Simulation summary

- La2HfO2 (I4/mmm, no. 139): HISS+SOC volume 26.2 Å³/atom
- Hf3Pd2Al3 (P-62m), -1% uniaxial strain along [1-100]: PBEsol+DMFT largest lasting moment of a d shell in the paramagnet 0.000 μB, largest instantaneous moment of a d shell 0.844 μB, mass enhancement of the quasiparticles 1.005
- MnTeS2 (R-3m, no. 166), biaxially strained by +2% in the (0001) plane, cell otherwise fixed: HSE06 net magnetic moment 1.02 μB/atom
- YBiO2Se (Cmcm), +2.4% biaxial strain in the (100) plane: PBEsol (remark: doubtful) mean electron effective mass 0.50 m_e
- Ga7P2As3Sb2 (Cm, no. 8): PET-MAD-S 1.6+D3(BJ) (machine-learned potential) shear modulus (Hill average) 40.47 GPa, Young's modulus (Hill average) 100.4 GPa, Poisson's ratio (Hill average) 0.241, Vickers hardness (empirical estimate) 6.111 GPa, longitudinal speed of sound in a polycrystal 4.776 km/s, transverse speed of sound in a polycrystal 2.791 km/s
- RbBaCl3 (R-3, no. 148): PBEsol+D3 mean electron effective mass 0.44 m_e
- Pt4AgZn3 (I4/mmm, no. 139): r2SCAN density of states within about 0.2 eV of the Fermi level 0.253 states/eV per atom
- Pd (Fm-3m), +0.75% biaxial strain in the (111) plane: PET-MAD-S 1.6 (machine-learned potential) energy relative to the unstrained cell 1.210 meV/atom, mean in-plane stress, positive in tension 1.718 GPa
- Mg5Zn3 (Cmmm, no. 65), fixed Mg5Au3 cell: optPBE-vdW density of states within about 0.2 eV of the Fermi level 0.361 states/eV per atom
- C10H12Br2CuN4O2 (P-1, no. 2), at 1 GPa: PET-OMat-S+D3(BJ) (machine-learned potential) (remark: without LO-TO splitting) highest zone-center phonon frequency 3157 cm-1
- HfRhGa (Pnma, no. 62): SevenNet-l3i5 (machine-learned potential) (remark: without LO-TO splitting) highest zone-center phonon frequency 247 cm-1
- Ba2ZnAl (Imm2, no. 44), (100) in-plane biaxial strain of -1.5%: PBEsol mean in-plane stress, positive in tension -1.030 GPa
- Hf3Pt2NiAl3 (P-62m, no. 189), +2.4% strain along [0001], no Poisson relaxation: HSE06 density of states within about 0.2 eV of the Fermi level 0.257 states/eV per atom
- KLiCrO4 (I-4), +1% biaxial strain in the (001) plane: vdW-DF-C09 (remark: doubtful) mean electron effective mass 5.36 m_e
- K2CaH4 (I4/mmm, no. 139): PBEsol bulk modulus 21 GPa
- Hf2ReS3Se3 (Cm, no. 8), biaxially strained by +1% in the (001) plane, cell otherwise fixed: r2SCAN+D3(BJ)-ATM density of states within about 0.2 eV of the Fermi level 0.165 states/eV per atom